compound & symmetry & system & method & remark & result \\
\hline
Mo1 Si2 Ti1 & Pmn2$_1$ & shear strain of +3% between the [001] and [100] directions & PET-MAD-S 1.6 (machine-learned potential) & doubtful: it relaxed to a cell whose proportions differ from the given one's by over 8% & strain energy 4.337 meV atom⁻¹; tangential stress 3.237 GPa \\
Cd3 S2 Se1 & P$\bar{3}$m1 & biaxially strained by +0.5% in the (10$\bar{1}$0) plane & r²SCAN & doubtful: it includes the strain energy of another functional's geometry & strain energy -0.864 meV atom⁻¹ \\
Bi1 S2 & C2/m & biaxially strained by -2% in the (001) plane & PBE+D3 & - & strain energy 7.289 meV atom⁻¹; mean in-plane stress σ$_∥$ (positive = tensile) -2.410 GPa \\
wurtzite InP & P6$_3$mc & uniaxial [0001] strain of -1% & Vashishta (force field) & - & strain energy 0.804 meV atom⁻¹; σ$_{uniaxial}$ (tensile > 0) -0.898 GPa \\
Fe1 Na4 O3 & Cc & under uniaxial strain of +2% in the [001] direction, other dimensions fixed & PET-OMat-S (machine-learned potential) & - & strain energy 1.324 meV atom⁻¹; σ$_{uniaxial}$ (tensile > 0) 1.333 GPa \\
Ge4Si & C2/m & +1.6% biaxial strain in the (100) plane, other dimensions held & GGA-PBE & - & strain energy 6.106 meV atom⁻¹; mean in-plane stress σ$_∥$ (positive = tensile) 2.456 GPa \\
Hf4 S1 Se7 & P3m1 & biaxially strained by +2% in the (0001) plane & rev-vdW-DF2 & - & strain energy 8.032 meV atom⁻¹; mean in-plane stress σ$_∥$ (positive = tensile) 2.588 GPa \\
Br1 Ge1 I2 Rb1 & Cm & uniaxial [001] strain of +3.6% & GGA-PBEsol & doubtful & strain energy 2.534 meV atom⁻¹ \\
In2Ga3P4As & Imm2 & +0.8% biaxial strain in the (010) plane & GFN1-xTB (tight binding) & - & strain energy 1.227 meV atom⁻¹; mean in-plane stress σ$_∥$ (positive = tensile) 1.034 GPa \\
Mo4S5Se3 & P3m1 & +2% biaxial strain in the (0001) plane, other dimensions held & r2SCAN+D3(BJ) & - & strain energy 12.17 meV atom⁻¹; mean in-plane stress σ$_∥$ (positive = tensile) 4.980 GPa \\
rutile SnO2 & P42/mnm & +1% biaxial strain in the (001) plane & GGA-PBEsol & - & strain energy 2.010 meV atom⁻¹; mean in-plane stress σ$_∥$ (positive = tensile) 2.844 GPa \\
Nb3 Sb1 & Pm$\bar{3}$n & (001) biaxial strain, ε$_∥$ = +1.6%, ε$_⊥$ = 0 & SevenNet-l3i5 (machine-learned potential) & - & strain energy 11.43 meV atom⁻¹; mean in-plane stress σ$_∥$ (positive = tensile) 5.851 GPa \\
4H-SiC & P6$_3$mc & uniaxial [0001] strain of -2% & GFN1-xTB (tight binding) & - & strain energy 6.165 meV atom⁻¹; σ$_{uniaxial}$ (tensile > 0) -8.794 GPa \\
tetragonal WSi$_2$ & - & biaxially strained by -1.5% in the (001) plane & PET-OMat-S (machine-learned potential) & - & strain energy 9.633 meV atom⁻¹; mean in-plane stress σ$_∥$ (positive = tensile) -7.567 GPa \\
TiSnS4 & Pc & +2.4% biaxial strain in the (001) plane, other dimensions held & LDA & - & strain energy 9.617 meV atom⁻¹; mean in-plane stress σ$_∥$ (positive = tensile) 3.048 GPa \\
Fe1 Ni6 Pt1 & P4/mmm & uniaxial [100] strain of +3% & MACE-MPA-0 (machine-learned potential) & - & strain energy 5.366 meV atom⁻¹; σ$_{uniaxial}$ (tensile > 0) 5.119 GPa \\
As1 Ga2 In1 P2 & Imm2 & uniaxial [100] strain of -1.2% & GGA-PBEsol & - & strain energy 1.201 meV atom⁻¹; σ$_{uniaxial}$ (tensile > 0) -1.351 GPa \\
Bi2 Fe1 O6 Sc1 & R3 & uniaxial [0001] strain of -1.2% & MACE-MPA-0 (machine-learned potential) & - & strain energy 0.807 meV atom⁻¹; σ$_{uniaxial}$ (tensile > 0) -1.544 GPa \\
Ge1 O6 Sn1 Zn2 & C2/m & uniaxial [001] strain of +1% & r²SCAN & - & strain energy 0.752 meV atom⁻¹; σ$_{uniaxial}$ (tensile > 0) 2.414 GPa \\
Ni3 Pt1 Si4 & Pmc2$_1$ & uniaxial [100] strain of -1% & GGA-PBE & doubtful & strain energy 0.538 meV atom⁻¹ \\
Ba1 O3 Ti1 & Amm2 & biaxially strained by +1.2% in the (001) plane & MACE-MPA-0 (machine-learned potential) & - & strain energy 3.524 meV atom⁻¹; mean in-plane stress σ$_∥$ (positive = tensile) 3.392 GPa \\
GeSnBr2I2 & R3m & -2.4% uniaxial strain along [1-100] & rev-vdW-DF2 & - & strain energy 1.790 meV atom⁻¹; σ$_{uniaxial}$ (tensile > 0) -0.660 GPa \\
Li7 Na1 O4 & P$\bar{4}$3m & shear strain of +3% between the [110] and [001] directions & GGA-PBE & - & strain energy 0.439 meV atom⁻¹; tangential stress 0.495 GPa \\
Ba2TiTaO6 & P4/mmm & +2.4% biaxial strain in the (100) plane, other dimensions held & MACE-MPA-0 (machine-learned potential) & - & strain energy 15.28 meV atom⁻¹; mean in-plane stress σ$_∥$ (positive = tensile) 6.979 GPa \\
MnBr2 & C2/m & +3% shear strain between [010] and [001] & LDA (VWN) & doubtful: it includes the strain energy of another functional's geometry & strain energy 0.115 meV atom⁻¹ \\
Nb5 P6 & P6$_3$/mcm & biaxially strained by +1.5% in the (0001) plane & PET-MAD-S 1.6 (machine-learned potential) & - & strain energy 4.501 meV atom⁻¹; mean in-plane stress σ$_∥$ (positive = tensile) 2.855 GPa \\
Ca1 Hf1 O8 Ta2 & P2 & uniaxial [001] strain of -2.4% & GGA-PBE & - & strain energy 4.425 meV atom⁻¹; σ$_{uniaxial}$ (tensile > 0) -4.464 GPa \\
Ge1 O4 Si1 & C2 & under uniaxial strain of +4.5% in the [001] direction, other dimensions fixed & GGA-PBEsol & - & strain energy 3.359 meV atom⁻¹; σ$_{uniaxial}$ (tensile > 0) 1.836 GPa \\
C2 Hf1 Si1 & P6$_3$mc & uniaxial [11$\bar{2}$0] strain of -3% & CHGNet 0.3.0 (machine-learned potential) & - & strain energy 7.954 meV atom⁻¹; σ$_{uniaxial}$ (tensile > 0) -6.825 GPa \\
HfTiV2O8 & Imm2 & +0.8% biaxial strain in the (001) plane & PET-OMat-S (machine-learned potential) & - & strain energy 1.568 meV atom⁻¹; mean in-plane stress σ$_∥$ (positive = tensile) 2.720 GPa \\
In2GaAlSb4 & Cm & +4.5% biaxial strain in the (001) plane & GGA-PBE & - & strain energy 28.24 meV atom⁻¹; mean in-plane stress σ$_∥$ (positive = tensile) 2.904 GPa \\
Pt3NiGeSi3 & Pm & -0.8% biaxial strain in the (001) plane & MACE-MPA-0 (machine-learned potential) & - & strain energy 1.372 meV atom⁻¹; mean in-plane stress σ$_∥$ (positive = tensile) -1.854 GPa \\